Computed values

the aqueous cleavage of the Si-N bond of Si(OH)3-NH2 (a cluster model of silicon nitride) by F⁻, 2 further explicit waters, etchant at 1 mol/L, an alternative to the lowest path found, associative path / r2SCAN-D4/SMD//B3LYP-D4 (remark: this method missed its lab check; ωB97M-V's Si-N barriers are far below those from measured etch rates) / maximum Gibbs energy rise from the reactants or any minimum to a later transition state at 25 °C 35.4 kJ/mol
bare wurtzite ZnO(10-10), reaction Zn* + 2 Htfac(g) → Zn vacancy holding 2 H + Zn(tfac)2(g) (tfac = trifluoroacetylacetonate) at a top Zn atom (originally bonded to 3 O), 1.34 nm² cell / RPBE//r2SCAN+rVV10 (remark: r2SCAN+rVV10 missed its lab check on which materials etch) / overall reaction energy, normalised to the number of atoms removed -0.95 eV